AgBa$_2$Cu (P4/mmm) by MS1 (remark: doubtful) => Fermi-surface average of v$_F$ 4.013 10⁵ m/s
NbGa (Cmcm), -1% biaxial strain in the (010) plane by TM => Fermi-surface average of v$_F$ 4.656 10⁵ m/s, strain-induced change in total energy 4.298 meV per atom, mean biaxial stress (tension positive) -3.925 GPa
GaLa$_2$Y (P4/mmm), fixed La$_2$YSn cell by hybrid DFT (HSE06) => Fermi-surface average of v$_F$ 3.448 10⁵ m/s
AlZr (P4/nmm), fixed MgZr cell by DFT (PBEsol) (remark: doubtful: this method may have relaxed the cell to another structure than the given one) => Fermi-surface average of v$_F$ 2.571 10⁵ m/s, product of resistivity and electron mean free path in the ab plane 9.622 10⁻¹⁶ Ω m²